Within DFT (PBEsol), SrSnO2 (strontium tin oxide) [P2_1/m, no. 11] is found to have a minimum first-shell distance around Sn of 2.039 Å and a maximum first-shell bond length around tin of 2.258 Å.

Si5Ge2Sn3 [Cm] was studied in DFT (PBEsol), where its minimum first-shell distance around Sn equals 2.558 Å and its maximum first-shell bond length around tin equals 2.785 Å.

Within DFT (PBEsol), Sn3GeSi2N8 [Pm] is found to have a minimum first-shell distance around Sn of 1.977 Å and a maximum first-shell bond length around tin of 2.099 Å.

Within DFT (PBEsol), the Au-Cu-Sn compound AuCu3Sn4 [C2/m, no. 12] is found to have a minimum first-shell distance around Sn of 2.650 Å and a maximum first-shell bond length around tin of 2.794 Å.

Within DFT (PBEsol), HfSn3O8 (hafnium tin oxide) [Pmmm, no. 47] (under biaxial strain of +4.5% in the (010) plane, other dimensions fixed) (remark: doubtful) is found to have a minimum first-shell distance around Sn of 2.088 Å.

Within r²SCAN+D3(BJ), TiSn3Se8 (titanium tin selenide) [P2/m, no. 10] is found to have a minimum first-shell distance around Sn of 2.689 Å and a maximum first-shell bond length around tin of 2.713 Å.

SnSiGe2O8 [P2/m, no. 10] was studied in DFT (PBE), where its minimum first-shell distance around Sn equals 2.016 Å and its maximum first-shell bond length around tin equals 2.115 Å.

Within DFT (PBEsol), ordered Sn0.1Si0.4Ge0.5 [Cm, no. 8] is found to have a minimum first-shell distance around Sn of 2.579 Å and a maximum first-shell bond length around tin of 2.623 Å.

Within DFT (PBEsol), an ultrathin sheet of Sn3MgO4 (tin magnesium oxide) (under an in-plane biaxial strain of +0.75%) (remark: doubtful) is found to have a minimum first-shell distance around Sn of 2.192 Å.

Zn2HfSnN4 (zinc hafnium tin nitride) [Pc, no. 7] was studied in DFT (PBE), where its minimum first-shell distance around Sn equals 2.083 Å and its maximum first-shell bond length around tin equals 2.093 Å.

Within DFT (r2SCAN), ordered Sn0.25Ge0.75Se [C2/m, no. 12] is found to have a minimum first-shell distance around Sn of 2.950 Å and a maximum first-shell bond length around tin of 2.955 Å.

Within DFT (PBE), SnSi2CGe2 [Cm, no. 8] is found to have a minimum first-shell distance around Sn of 2.259 Å and a maximum first-shell bond length around tin of 2.259 Å.

SnSiGe2 [Pm] was studied in DFT (PBEsol), where its minimum first-shell distance around Sn equals 2.598 Å and its maximum first-shell bond length around tin equals 2.657 Å.

Within rev-vdW-DF2, SnPtSe4 (tin platinum selenide) [P2/c, no. 13] is found to have a minimum first-shell distance around Sn of 2.724 Å and a maximum first-shell bond length around tin of 2.757 Å.

the Cu-In-Sn compound CuIn2Sn2 [C2/c, no. 15] was studied in DFT (PBEsol), where its minimum first-shell distance around Sn equals 2.694 Å and its maximum first-shell bond length around tin equals 2.733 Å.

Within DFT (PBEsol), ordered Si0.5Sn0.5 [Cm, no. 8] is found to have a minimum first-shell distance around Sn of 2.530 Å and a maximum first-shell bond length around tin of 2.809 Å.